Simulation summary

Compound & Case & Method & Shortest bond from adsorbate N to surface Si [Å] & Largest change in Si-N bond length on adsorption [Å] & Largest change in C-N bond length on adsorption [Å] & Largest change in Si-C bond length on adsorption [Å] \\
\hline
SiMe3(NMe2) adsorbed on bare CoSi2(111), ending in a Si-Co-Si trilayer & molecularly adsorbed at 0.91 per nm² & r2SCAN+rVV10 & 2.07 & 0.128 & 0.045 & -0.029 \\